When trigonal NiPt2Zr3Ge3 (P3m1) (under biaxial strain of -1% in the (11-20) plane) is calculated with PBEsol, the average volume per atom is 18 Å^3/atom.
When a two-dimensional structure of MoTaS2Se2 (uniaxially strained by +1% along a shortest lattice vector) is calculated with r2SCAN (remark: doubtful), the workfunction is 6.0 eV.
When trigonal Ta2SnS2Se4 (P3m1) is calculated with r²SCAN+rVV10, the DOS within ~0.2 eV of EF is 0.528 states/eV per atom.
When monoclinic Sc3Ca2Se6 (C2/m) is calculated with r2SCAN, the average volume per atom is 24 Å^3/atom.
When tetragonal FeSc2Mg (P4/mmm) (under biaxial strain of +1% in the (001) plane) is calculated with TM, the average volume per atom is 19 Å^3/atom.
When orthorhombic GaInYN3 (Imm2) is calculated with r2SCAN (remark: doubtful), the hole effective mass mh* harmonically averaged over directions is 0.487 m_e.
When monoclinic Sn2Cu3Pd4 (C2/m) is calculated with r2SCAN, the DOS within ~0.2 eV of EF is 0.264 states/eV per atom.
We ran PBEsol on tetragonal Sn2WO6 (P42/mnm) and found that its DOS within ~0.4 eV of EF is 0.235 states/eV per atom.